Simulation summary

* TeSe (I4/mmm), (112) surface, ending in TeSe over TeSe: r2SCAN+rVV10 specific surface energy 0.30 J m⁻²
* Sn(SO3)2 (P21/c), Cl on O's site, site 4e at 0.09 0.08 0.75, in the growth that favours it most: r2SCAN with HSE06 band edges formation energy for EF in the middle of the band gap 1.77 eV
* beta-Ga2O3 (C2/m, No. 12), Mg_Ga-Ge_Ga complex: DFT (r2SCAN) lowest energy found at a separation of 4.47 Å relative to the nearest-neighbor pair (charge state 0) 0.18 eV
* In2O3 (Ia-3), Ar migration by the interstitial mechanism, bixbyite, charge 0: hybrid DFT (HSE06) 3D migration barrier 2.48 eV
* BaSr2O3 (Immm, No. 71), N_O, site 4j at 0.5 0 0.18: r2SCAN with HSE06 band edges ZPL for capture of a valence-band hole (initial charge state -1) 2.24 eV, Franck–Condon shift for hole capture at charge -1 0.82 eV, mean energy of the phonons coupled to hole capture by a centre of charge -1 37 meV, lower-bound Huang-Rhys factor for capture of a hole by the defect with charge -1 22.0, classical barrier ΔEb for non-radiative hole capture in the -1 charge state 0.61 eV, Eem (radiative h⁺ capture, initial charge -1) 1.41 eV
* beta-Si3N4, H_i-C_N complex: PBE0 transition level ε(+2/0) measured from the VBM 0.45 eV, transition level ε(0/-2) measured from the VBM 4.99 eV
* BaMnAsF (112) surface (P4/nmm, No. 129), terminated by BaAs over Mn2F2, from the bulk band edges: hybrid DFT (HSE06) conduction band minimum below the vacuum level 2.12 eV
* LiSr3RuO6 (01-12) surface (R-3c, No. 167), terminated by a half-occupied layer of LiSr over O: DFT (r2SCAN) tensile surface stress τ averaged over in-plane directions 0.2 N/m